## ordered Cs0.75K0.25Br [Pm-3m]
PBE+D3 results
remark: doubtful: it includes the strain energy of another functional's geometry
alloy formation enthalpy from the Fm-3m parent compounds KBr and CsBr: 21.98 meV/atom

## antifluorite dimagnesium silicide, -0.8% axial strain in the [111] direction
mBJ results
calculated lowest direct bandgap: 2.354 eV
experiment: unstrained Mg2Si (antifluorite, Fm-3m): smallest direct gap 2.27 eV (E0 transition at k = 0, tentative assignment, electroreflectance)

## titanium dicarbide [P6/mmm]
PBEsol results
lowest optical phonon frequency at Γ (imaginary shown as negative): -440.9 cm⁻¹

## rock-salt strontium monoselenide [Fm-3m], -3.6% isotropic strain within the (001) plane
optB88-vdW results
calculated lowest direct bandgap: 2.591 eV
experiment: unstrained SrSe (NaCl structure, Fm-3m): smallest direct gap 4.47 eV (2 K, at X)

## germanium
PBE+D3 results
calculated bandgap: 0.00 eV

## vanadium(II) oxide [Pm-3m]
LDA results
average DOS within approximately ±0.2 eV of the Fermi level: 0.579 states/eV per atom

## B2NP [P3m1]
PBEsol results
remark: doubtful: the gap is so narrow that the bands may be inverted
me*: 0.40 mₑ

## NaInSe2 [R-3m], -3.6% isotropic strain within the (0001) plane
PBEsol results
length of lattice vector a: 3.826 angstrom
unit cell dimension c: 21.40 angstrom
density: 5.430 g cm⁻³
average nearest-neighbour interatomic distance: 2.782 angstrom
shortest center-to-vertex distance in the Na coordination polyhedron: 2.965 angstrom
maximum distance from Na to its first-shell neighbors: 2.965 angstrom
experiment: unstrained NaInSe2 (CsCl2I type, R-3m): a = 3.972, c = 20.89 Å